Simulation summary

- HfZrO4 (Pmmn), Ta substituting for Zr, 1 in 8: GGA-PBEsol (remark: doubtful: the moment doesn't fit the electron count, so bands are partly filled on this k-mesh) net spin moment of the cell 0.875 μB, largest spin moment on one atom 0.290 μB
- spinel CdCr2S4 (Fd-3m), neutral Cr-on-Cd antisite, 28-atom cell: GGA-PBE net spin moment of the cell 28 μB, largest spin moment on one atom 3.198 μB
- CaCd2P2 (P-3m1, #164), Al on the Cd site, sublattice concentration 1/12: r²SCAN (remark: doubtful) net spin moment of the cell 0.000 μB, largest spin moment on one atom 0.000 μB
- Cd2SSe (P3m1, #156), Ag on the Cd site (site 2 of 6), Ag doping level: 5.56%: HSE (remark: doubtful) net spin moment of the cell 0.000 μB, largest spin moment on one atom 0.000 μB
- zinc germanium dinitride (P3m1, #156), Sb on the Ge site, sublattice concentration 1/9: r²SCAN net spin moment of the cell 0.926 μB, largest spin moment on one atom 0.143 μB
- YSc2N3 (Immm, #71), C on the N site (site 2 of 2), C doping level: 16.7%: WC (remark: doubtful) net spin moment of the cell 0.001 μB, largest spin moment on one atom 0.000 μB
- gamma-gallium monoselenide, neutral Ga on the Se site (site 1 of 2), 28-atom simulation cell, +2% equibiaxial strain parallel to (0001): revPBE+D3(BJ) net spin moment of the cell 0.982 μB, largest spin moment on one atom 0.099 μB
- Cd2HgS3 (Cm), Sb substituting for S (next to 2 Cd and 2 Hg), 1 in 15: GGA-PBEsol (remark: doubtful) net spin moment of the cell 0.001 μB, largest spin moment on one atom 0.000 μB
- Li2CrO4 (Cmcm), V substituting for Cr, 25% V: r²SCAN net spin moment of the cell 1 μB, largest spin moment on one atom 0.258 μB
- MgZnAl4O8 (F-43m), N substituting for O (next to 3 Al and 1 Mg), 12.5% N: TPSS net spin moment of the cell 1 μB, largest spin moment on one atom 0.551 μB
- Sn3Ge2SiN8 (Imm2, #44), Ga on the Ge site, sublattice concentration 1/4: GGA-PBE (remark: doubtful) net spin moment of the cell 0.246 μB, largest spin moment on one atom 0.036 μB
- hafnium(IV) silicate (F-43m, #216), Bi on the Hf site, sublattice concentration 1/4: GGA-PBE net spin moment of the cell 1 μB, largest spin moment on one atom 0.144 μB
- alpha-AgCuPO4, neutral Cu-site vacancy, 28-atom host supercell: r²SCAN net spin moment of the cell 3 μB, largest spin moment on one atom 0.701 μB
- tetragonal zirconium(IV) oxide, Ta on the Zr site, sublattice concentration 1/8: GGA-PBEsol net spin moment of the cell 0.905 μB, largest spin moment on one atom 0.532 μB
- InGaAl2N4 (P-42m, #111), neutral N interstitial, 64-atom host supercell: r²SCAN net spin moment of the cell 1 μB, largest spin moment on one atom 0.241 μB
- MgZn3S4 (Pmm2, #25), P on the S site (next to 2 Mg and 2 Zn), 6.25% P-doped, under +3% (001) epitaxial strain: RPBE (remark: doubtful) net spin moment of the cell 1 μB